Calculated properties

the first transition state in the aqueous cleavage of the Si-O bond of Si(OH)2F-OSi(OH)3 (a cluster model of SiO2) by F⁻, 3 further explicit waters, etchant at 1 mol/L, associative path; at this point: Si-F forms by B3LYP-D4/C-PCM -> Si-O distance (bond to the leaving group) 1.631 Å, magnitude of the imaginary frequency 168 cm-1, Si-F distance (forming bond) 2.166 Å, angle between the forming bond and the bond to the leaving group 85 degrees
the first intermediate in the aqueous cleavage of the Si-O bond of Si(CH3)(OH)2-OSiH3 (a cluster model of a low-k organosilicate) by HF with HCl, 3 further explicit waters, etchant at 1 mol/L, its parts already together, associative path; at this point: adduct by B3LYP-D4/C-PCM -> Si-O distance (bond to the leaving group) 1.658 Å, Si-F distance (new bond) 1.712 Å, angle between the new bond and the bond to the leaving group 93 degrees
first intermediate in the aqueous cleavage of the Si-O bond of Si(OSiH3)F2-OSiH3 (a cluster model of SiO2) by HF2⁻ with NH4⁺, 3 further explicit waters, etchant at 1 mol/L, its parts already together, associative path; at this point: adduct by B3LYP-D4/C-PCM -> Si-O distance (bond to the leaving group) 1.669 Å
first intermediate in the cleavage of the Si–O bond of the SiO2 cluster model Si(OH)2F-OSiH3 by NH3 in aqueous solution, 3 further explicit waters, etchant at 1 mol/L, associative path; at this point: adduct by B3LYP-D4/C-PCM -> Si-O distance (bond to the leaving group) 1.663 Å, Si-N distance (new bond) 1.959 Å, angle between the new bond and the bond to the leaving group 88 degrees
third transition state in the aqueous cleavage of the Si-O bond of Si(OH)F2-OSi(OH)3 (a cluster model of SiO2) by acid hydrolysis with H3O⁺, 3 further explicit waters, etchant at 1 mol/L, associative path; at this point: H transfer by B3LYP-D4/C-PCM -> Si-O distance (bond to the leaving group) 1.934 Å, magnitude of the imaginary frequency 305 cm-1
first intermediate in the cleavage of the Si–O bond of the SiO2 cluster model Si(OH)3-OSi(OSiH3)3 by HF in aqueous solution, 3 further explicit waters, etchant at 1 mol/L, associative path; at this point: adduct by B3LYP-D4/C-PCM -> Si-O distance (bond to the leaving group) 1.660 Å, Si-F distance (new bond) 1.720 Å, angle between the new bond and the bond to the leaving group 92 degrees
second transition state in the aqueous cleavage of the Si-O bond of SiF3-OAs(OH)2 (a cluster model of arsenic-doped oxide) by water, 3 further explicit waters, in pure water, associative path; at this point: H transfer by B3LYP-D4/C-PCM -> Si-O distance (bond to the leaving group) 1.648 Å, magnitude of the imaginary frequency 488 cm-1
third intermediate in the aqueous cleavage of the Si-O bond of Si(OH)2F-OSi(OH)3 (a cluster model of SiO2) by water (helped by H2SO4), 3 further explicit waters, etchant at 1 mol/L, its parts already together, associative path; at this point: adduct by B3LYP-D4/C-PCM -> Si-O distance (bond to the leaving group) 1.925 Å